Q: What does MS-PBEl give for Pd5AuP (space group P4/mmm)?
A: The DOS near EF (about ±0.2 eV) is 0.494 states/eV per atom.

Task: estimate the DFT (PBEsol) result for Y2AuIr (space group Fm-3m).
Answer: DOS near EF (about ±0.2 eV) 0.526 states/eV per atom, avg. Fermi velocity vF 6.642 10⁵ m/s, GH 39.20 GPa, VRH Young's modulus 106.0 GPa, single-crystal elastic constant C11 167.8 GPa and single-crystal elastic constant C12 95.27 GPa

Q: What does WC give for ScHfNi4Al2 (space group P-6m2)?
A: The DOS near EF (about ±0.2 eV) is 0.726 states/eV per atom.

Q: What does SCAN give for A15 V3Au (space group Pm-3n) (+0.5% uniaxial strain along [001])?
A: The DOS near EF (about ±0.2 eV) is 1.535 states/eV per atom.

Q: What does r2SCAN+rVV10 give for ScCuPb (space group P-62m)?
A: The DOS near EF (about ±0.2 eV) is 0.178 states/eV per atom.

Task: estimate the mBEEF result for CoCu2Pt2Pd4 (space group Imm2).
Answer: DOS near EF (about ±0.2 eV) 0.697 states/eV per atom, spin polarization ratio near the Fermi energy -20.55 % and largest atomic spin magnetic moment 2.246 μB

Q: What does DFT-LDA give for Ba2AlO4 (space group I4/mmm)?
A: The DOS near EF (about ±0.2 eV) is 0.985 states/eV per atom.

Task: estimate the HSE06 hybrid DFT result for Np2Rh2Sn (space group P4/mbm).
Answer: DOS near EF (about ±0.2 eV) 0.564 states/eV per atom, spin polarization ratio near the Fermi energy 41.30 % and largest atomic spin magnetic moment 3.398 μB

Q: What does r2SCAN meta-GGA give for CaSc2FeSe6 (space group R-3)?
A: The DOS near EF (about ±0.2 eV) is 0.548 states/eV per atom and the spin polarization ratio near the Fermi energy is 35.19 %.

Q: What does PBEsol+SOC give for Mn2Fe5Pt3 (space group P2/m) (remark: doubtful)?
A: The DOS near EF (about ±0.2 eV) is 0.977 states/eV per atom, the largest atomic spin magnetic moment is 2.691 μB and the largest absolute orbital contribution to an atom's magnetic moment is 0.065 μB.

Task: estimate the HSE06 hybrid DFT result for TiMoTaC3 (space group P3m1) (at 16 GPa).
Answer: DOS near EF (about ±0.2 eV) 0.240 states/eV per atom

Q: What does DFT-LDA give for Al3N2As (space group I-4m2)?
A: The DOS near EF (about ±0.2 eV) is 0.075 states/eV per atom.